First-principles data

## α-cristobalite SiO2(101) with 4.9 single silanols per nm², C atom (in C4H12NO3Si; bonded to 3 H and C; one of 3 alike) of the adsorbed product of the step O-SiH2(NHtBu)* + O3 → O-SiH(NHtBu)(OOOH)* (earlier: SiH2(NHtBu)2 binds at O-H and loses NHtBu as tBuNH2), coverage 0.61 per nm²
r²SCAN on r²SCAN+rVV10 geometries results
remark: the product may have lower forms
C Bader charge (ground state): 0.01 e
net Bader charge of the core-ionized carbon atom, core-hole charge included: -1.11 e
core-hole-induced increase in the adsorbate's Bader electron count (overestimates CT): 0.08
spread of the C 1s initial-state shifts across like atoms (highest minus lowest): 0.05 eV

## CH3C(CH)O/CoSi2(110) with mixed Co/Si termination
optB88-vdW//rev-vdW-DF2 results
remark: the same calculation in rev-vdW-DF2 missed its lab check
formation energy (gas-phase references: CH4, H2O, H2): 2.00 eV

## 2H-molybdenum(IV) selenide, Ti interstitial defect, growth conditions chosen to minimise the dopant's formation energy, Ti chemical potential -1.76 eV referenced to the element
r²SCAN+rVV10 with HSE06 band edges results
remark: a lower state may be missing; not checked against measurements
defect formation energy at the valence band maximum (q = +3): 1.50 eV
defect formation energy at the valence band maximum (q = +2): 1.42 eV
defect formation energy at the valence band maximum (q = +1): 2.36 eV
defect formation energy with E_F halfway between the VBM and CBM: 2.81 eV

## rutile germanium(IV) oxide [#136], Ru dopant on a Ge site, spin magnetic moments of 2 and 1 μB in charge states 0 and -1, respectively
DD-r²SCAN + one-dimensional multiphonon theory with HSE06 coupling results
remark: other routes probably dominate; such values missed their lab check badly, and real capture can be far faster
direct multiphonon-emission cross section for conduction-band electron capture at 300 K, q = 0: 2.2e-24 cm²